Calculated properties

crystal, system, method, remark, result
chlorinated monoclinic HfO2(-111) surface with 2.3 terminal and 6.9 bridging Cl atoms per nm², "reaction Cl* + Hf(MeCp)2Me(OMe) → Me* + Hf(MeCp)2Cl(OMe) (Hf(MeCp)2Me(OMe) = methoxo(methyl)bis(methylcyclopentadienyl)hafnium), surface cell area 1.31 nm²", ωB97M-V//r²SCAN+rVV10, r2SCAN+rVV10 missed its lab check on barriers; includes the strain of a crowded layer, activation energy E_a referenced to the adsorbed state 1.63 eV; transition-state energy referenced to the reactants at infinite separation 0.74 eV
clean TiN(100), "reaction [C6H6N]* + Mo(MeCp)(CO)2(NO) → [C6H6N]Mo(MeCp)(CO)(NO)* + CO (Mo(MeCp)(CO)2(NO) = dicarbonyl(methylcyclopentadienyl)(nitrosyl)molybdenum) at a full inhibitor layer of aniline (bound by aniline → C6H6N* + ½ H2; 4.5 per nm²), surface cell area 1.78 nm²", r²SCAN+rVV10, "not checked against measurements; from a constrained structure, not a true saddle; its electronic state is in doubt", activation energy E_a referenced to the adsorbed state 4.20 eV
distorted bare cubic TaN(100) surface, "reaction Ru(EtCp)2 → C14H17Ru* + H* (by C-H scission, with the H going to the surface's N; Ru(EtCp)2 = bis(ethylcyclopentadienyl)ruthenium), surface cell area 1.54 nm²", RPBE//r²SCAN+rVV10, r2SCAN+rVV10 missed its lab check on barriers; a structure isn't fully relaxed; its electronic state is in doubt; the ideal slab's distortion is peculiar to this cell, activation energy E_a referenced to the adsorbed state 1.96 eV; transition-state energy referenced to the reactants at infinite separation 2.52 eV
bare W(110) slab, "TaCl5 adsorbed on a full inhibitor layer of aniline (bound by aniline → C6H6N* + ½ H2; 2.7 per nm²), less one molecule per cell,, surface cell area 1.48 nm²", r²SCAN+rVV10, -, minimum Cl(molecule)–W(surface) distance 2.51 Å; minimum Ta(molecule)–W(surface) distance 2.72 Å; precursor Ta height above the top non-hydrogen atom of the undisturbed layer 0.1 Å; net charge of the adsorbed molecule by Bader charge analysis -1.49 e
"β-Si3N4(0001) with 6.0 OH and 6.0 NH per nm², carrying the product of O-H* + Mo(C6H6)2 → O-Mo(C6H6)(C6H6·H)*", "reaction Mo(C6H6)(C6H6·H)* + H2 → Mo(C6H6·H)(H2)* + C6H6 (with the co-reactant's H-H bond parted), surface cell area 1.50 nm², p = 10 Pa", transition-state theory on rev-vdW-DF2//r²SCAN+rVV10, not checked against measurements; the slab has a lower form, "Arrhenius desorption energy E_des of the gaseous product, T = 250 °C 0.20 eV; log10 of the desorption rate constant of the gaseous product in s⁻¹ at 250 °C 12.8"
bare C54-TiSi2(001), "reaction C3H9Si* → CH3* + C2H6Si* at a full inhibitor layer of (dimethylamino)trimethylsilane (bound by SiMe3(NMe2) → SiC3H9* + C2H6N*; 1.3 per nm²), 1.57 nm² cell", transition-state theory on optB88-vdW//r²SCAN+rVV10, r2SCAN+rVV10 missed its lab check on layers' densities and losses; the slab has a lower form; with estimated vibrations, "Arrhenius activation energy of the forward reaction at 250 °C 1.04 eV; lg(k_forward/s⁻¹) at 250 °C 3.6; lg(r_f / s⁻¹) per site, reverse reaction excluded, T = 250 °C 3.6"
a-MoO3 surface (4.1 OH nm⁻²) representing the native oxide of molybdenum, "reaction BuPO3H2* → BuPO3H2 at a full inhibitor layer of butylphosphonic acid (bound by BuPO3H2 + OH* → PC4H10O3* + H2O; 3.4 per nm²), surface cell area 1.46 nm²", optB88-vdW//r²SCAN+rVV10, "r2SCAN+rVV10 missed its lab check on layers' densities and losses; from a constrained structure, not a true saddle; one patch of a glass that a learned potential made", activation energy (E_act) 1.27 eV
bare Cu(111) slab, "reaction Ru(tmm)(CO)3 → Ru(tmm)(CO)2* + CO* (Ru(tmm)(CO)3 = tricarbonyl(trimethylenemethane)ruthenium) at a full inhibitor layer of p-toluidine (bound by toluidine → C7H8N* + ½ H2; 4.0 per nm²), surface cell area 1.48 nm², p = 10 Pa", transition-state theory on r²SCAN+rVV10, "not checked against measurements; a surface atom is drawn up, over an unknown barrier; an unconfirmed saddle; the inhibitors move aside, over an unknown barrier; with estimated vibrations", "activation energy for reaction out of the adsorbed state from the Arrhenius equation at 250 °C 2.04 eV; base-10 logarithm of the Arrhenius A factor for reaction from the adsorbed precursor state in s⁻¹ at 250 °C 12.6; log10 k_fwd (k_fwd in s⁻¹, adsorbed reactant) at 250 °C -7.0; base-10 logarithm of the reverse rate coefficient in s⁻¹ at 250 °C 8.1; lg(r_f / s⁻¹) per site, reverse reaction excluded, T = 250 °C -17.4"
amorphous Ta2O5 surface bearing 4.7 OH groups per nm², "bis(cyclopentadienyl)dihydridomolybdenum adsorbed, surface cell area 1.27 nm², p = 10 Pa", transition-state theory on r²SCAN+rVV10, not checked against measurements; one patch of a glass that a learned potential made; the slab has a lower form, "log10 of the equilibrium fractional coverage by the intact molecule at 250 °C, ignoring reactions -1.8"
native-oxide model for ruthenium consisting of a disordered RuO2 layer on Ru(0001) with 3.8 OH per square nanometre, "reaction C3H9OSi* + H2O → C3H10OSi + OH* at a full inhibitor layer of (dimethylamino)trimethylsilane (bound by SiMe3(NMe2) + H* → SiC3H9* + C2H7N; 2.5 per nm²), surface cell area 1.57 nm²", r²SCAN+rVV10, this method missed its lab check on layers' densities and losses; a higher saddle may lie on the way; one patch of a glass that a learned potential made, activation energy E_a referenced to the adsorbed state 1.21 eV; transition-state energy referenced to the reactants at infinite separation 0.25 eV
"hydroxylated rutile SnO2(110), with 4.7 terminal OH and 4.7 bridging OH per nm²", "MoF6 adsorbed, 1.29 nm² cell", HSE06-D3(BJ)//r²SCAN+rVV10, not checked against measurements; includes a surface proton's move; sensitive to the slab's thickness, E_ads of the molecule (negative = bound) -1.28 eV
"amorphous WO3 with 4.1 OH per nm² (a model of tungsten's native oxide), carrying the product of O-H* + Ru(EtCp)(NC4H4) → O-Ru(EtCp)* + pyrrole", "reaction Ru(EtCp)* + H2 → RuH(EtCp)* + H* (with that H on an atom that held the fragment), surface cell area 1.46 nm²", HSE06-D3(BJ)//r²SCAN+rVV10, not checked against measurements; one patch of a glass that a learned potential made; the reference surface relaxed to a lower form, "transition-state energy referenced to the reactants at infinite separation 0.93 eV; reaction energy to the adsorbed products, relative to the separated reactants 0.23 eV"
bare Ru(0001) slab, "reaction CCTBA → C12H9Co2O6* + H* (by C-H scission; CCTBA = dicobalt hexacarbonyl tert-butylacetylene) at a full inhibitor layer of aniline (bound by aniline → C6H6N* + ½ H2; 1.9 per nm²), less one molecule per cell,, surface cell area 1.57 nm²", optB88-vdW//r²SCAN+rVV10, not checked against measurements, "transition-state energy referenced to the reactants at infinite separation -5.93 eV; activation energy E_a referenced to the adsorbed state 0.12 eV; transition-state energy difference between the inhibited and uninhibited surfaces (inhibited − uninhibited, each at its best site) -0.36 eV; reaction energy to the adsorbed products, relative to the separated reactants -6.62 eV"
bare Mo(110) slab, "full inhibitor layer of hexanethiol (bound by HexSH → C6H13S* + ½ H2), 5.9 molecules per nm² in a 1.54 nm² surface cell", r²SCAN+rVV10, -, "largest pinhole diameter after desorption of the least strongly bound molecule 0.0 Å; van der Waals surface coverage 1; largest opening diameter 0.0 Å; mean molecular height above the surface, measured to the topmost atom 10.2 Å"
"methylated amorphous SiO2 (a model of SiOCH), with 2.8 Si-CH3 and 1.4 OH per nm², carrying the product of Mo(CO)6 → Mo(CO)5* + CO", "H2 adsorbed, surface cell area 1.45 nm²", transition-state theory on HSE06-D3(BJ)//r²SCAN+rVV10, not checked against measurements; one patch of a glass that a learned potential made; the slab may have a lower form, activation energy for molecular desorption from the Arrhenius equation at 250 °C 0.03 eV; log10 k_des (k_des in s⁻¹) for desorption of the intact molecule at 150 °C 12.1; log10 k_des (k_des in s⁻¹) for desorption of the intact molecule at 250 °C 12.2; log10 k_des (k_des in s⁻¹) for desorption of the intact molecule at 350 °C 12.3; log10 k_des (k_des in s⁻¹) for desorption of the intact molecule at 450 °C 12.3
"hydroxylated monoclinic ZrO2(-111), with 4.5 bridging OH per nm²", "reaction O-H* + Zr(NMe2)4 → O-Zr(NMe2)3* + HNMe2 (Zr(NMe2)4 = tetrakis(dimethylamido)zirconium) at a full inhibitor layer of acetylacetone (enol) (bound by Hacac + OH* → C5H7O2* + H2O; 3.0 per nm²), 1.33 nm² cell", r²SCAN+rVV10, "the inhibitors move aside, over an unknown barrier", atoms-in-molecules (AIM) charge of the reacting O atom at the transition state -1.28 e; atoms-in-molecules (AIM) charge of the reacting H atom at the transition state 0.47 e; atoms-in-molecules (AIM) charge of the reacting Zr atom at the transition state 2.39 e; atoms-in-molecules (AIM) charge of the reacting N atom at the transition state -1.22 e